Computed values

Calculations on the (110) surface of Fe2PtPdNi2 (P4/mmm) (3.7 Å film) with PBEsol yield a net magnetic moment μ of 1.39 μ_B/atom.

Calculations on V2Ni3 (Cmcm) with r2SCAN yield a net magnetic moment μ of 0.40 μ_B/atom.

With PBEsol, we obtain for Li3 O4 Os1(010) (C2/m, No. 12) (7.2 Å thick film) (remark: not the ground state) a net magnetic moment μ of 0.14 μ_B/atom.

With BLYP, we obtain for Al6 Co2 Ni3 Ru1(100) (P2/m, No. 10) (18.1 Å thick film) a net magnetic moment μ of 0.03 μ_B/atom.

With r2SCAN+SOC, we obtain for Na1 O2 Pr1(001) (I4_1/amd, No. 141) (5.4 Å thick film) a net magnetic moment μ of 0.50 μ_B/atom.

With r2SCAN+SOC, we obtain for the (110) surface of L10 CoNi (P4/mmm) (6.9 Å film) a net magnetic moment μ of 1.33 μ_B/atom.

Calculations on Fe8Pt4NiPd (Amm2) with r2SCAN-L yield a net magnetic moment μ of 1.66 μ_B/atom.

Calculations on Co2 In1 Ta1(110) (Fm-3m, No. 225) (6.4 Å thick film) with PBEsol yield a net magnetic moment μ of 0.00 μ_B/atom.

With OFR2, we obtain for L21 HoCu2In a net magnetic moment μ of 0.91 μ_B/atom.

With PBEsol, we obtain for La2CoNiO6 (R-3) a net magnetic moment μ of 0.21 μ_B/atom.

Calculations on Ti2MoCo (P4/mmm) with r2SCAN+SOC yield a net magnetic moment μ of 0.12 μ_B/atom.

With HISS, we obtain for a sheet of NpI3 (Cmcm) (1 layer) a net magnetic moment μ of 1.00 μ_B/atom.

With PBEsol, we obtain for Co2 Ge1 Ru1 Si2(110) (P4mm, No. 99) (6.1 Å thick film) a net magnetic moment μ of 0.00 μ_B/atom.

With AM05, we obtain for L21 MnCu2In(110) (4.3 Å thick film) a net magnetic moment μ of 1.02 μ_B/atom.

Calculations on the (101) surface of TiAu2 (I4/mmm) (15.8 Å film) with HISS yield a net magnetic moment μ of 0.43 μ_B/atom.

With PBEsol, we obtain for Co5 Nb1 Sc4(101) (P4/mmm, No. 123) (12.1 Å thick film) a net magnetic moment μ of 0.22 μ_B/atom.